Calculations on the potassium bismuth chloride KBi2Cl8 in Cmmm with r2SCAN+rVV10 yield a band centre from the Fermi level (filled shells, Cl 3p) of -2.67 eV.
Calculations on LuCo3P2 in Pmmn with DFT (r2SCAN) yield a band centre from the Fermi level (filled shells, P 3p) of -5.31 eV.
Calculations on the rubidium manganese scandium telluride Rb3MnSc3Te8 in R-3m with r2SCAN+rVV10 yield a band centre from the Fermi level (filled shells, Te 5s) of -10.50 eV, an electrons per atom (filled shells, Te 5p) of 4.8 and a band centre from the Fermi level (filled shells, Te 5p) of -2.07 eV.
Calculations on Y6P2Se3S in C2/m with DFT (r2SCAN) yield a band centre from the Fermi level (filled shells, S 3p) of -5.55 eV.
With r2SCAN+rVV10, we obtain for the rubidium tin iodide Rb2SnI5 in Cm a band centre from the Fermi level (filled shells, I 5p) of -2.31 eV.
With r2SCAN+rVV10, we obtain for the cesium nickel neptunium selenide CsNiNpSe3 in P21/m a band centre from the Fermi level (filled shells, Np 5f) of -0.75 eV, an electrons per atom (filled shells, Se 4p) of 4.7 and a band centre from the Fermi level (filled shells, Se 4p) of -2.84 eV.
Calculations on ordered LaSb0.5P0.5 in P4/mmm with r2SCAN+rVV10 yield a band centre from the Fermi level (filled shells, Sb 5p) of -1.71 eV, an electrons per atom (filled shells, P 3p) of 4.0 and a band centre from the Fermi level (filled shells, P 3p) of -1.46 eV.
Calculations on the cerium titanium antimonide Ce3TiSb5 in P63/mcm with r2SCAN+rVV10 yield a band centre from the Fermi level (filled shells, Sb 5s) of -9.34 eV, an electrons per atom (filled shells, Sb 5p) of 3.5 and a band centre from the Fermi level (filled shells, Sb 5p) of -2.61 eV.